Calculated properties

r2SCAN+rVV10 predicts that GaSCl (space group P3m1) has a cell volume per atom of 23.3 Å³ per atom. r2SCAN+rVV10 predicts that Ba3CaTe2S3 (space group P63/m) has a cell volume per atom of 30.9 Å³ per atom. DFT-r2SCAN predicts that Zr₂GeN₄ (space group Fd3̄m) has a cell volume per atom of 12.4 Å³ per atom. DFT-r2SCAN predicts that VIrGe (space group F-43m) has a cell volume per atom of 16.2 Å³ per atom. DFT-r2SCAN gives BeAl₂C₂ (space group I4̄2d) a cell volume per atom of 10.0 Å³ per atom. DFT-r2SCAN gives LuSc3Mo4C8 (space group R-3m) a cell volume per atom of 11.3 Å³ per atom. r2SCAN+U predicts that TiNbO₄ (space group C2/c) has a cell volume per atom of 10.5 Å³ per atom. DFT-r2SCAN gives CuBe₂BS₄ (space group I4̄2m) a cell volume per atom of 14.3 Å³ per atom.